Formula; Symmetry; Theory; Result
Pb₃SnTe₄; Pm-3m; r²SCAN+rVV10; "Bader volume averaged over Pb sites 27.3 Å3; Bader volume averaged over Sn sites 27.1 Å3; Bader volume averaged over Te sites 39.9 Å3"
C₇H₆O₄S₃; P2₁/c; r²SCAN+rVV10; "Bader volume averaged over C sites 8.4 Å3; Bader volume averaged over H sites 6.0 Å3; Bader volume averaged over O sites 15.5 Å3; Bader volume averaged over S sites 25.0 Å3"
MnAl₂Se₃S; P1; r2SCAN meta-GGA; "Bader volume averaged over Mn sites 15.1 Å3; Bader volume averaged over Al sites 6.0 Å3; Bader volume averaged over Se sites 36.7 Å3; Bader volume averaged over S sites 33.1 Å3"
Hf₆RuN; P-1; r2SCAN meta-GGA; "Bader volume averaged over Hf sites 18.2 Å3; Bader volume averaged over Ru sites 28.2 Å3; Bader volume averaged over N sites 11.5 Å3"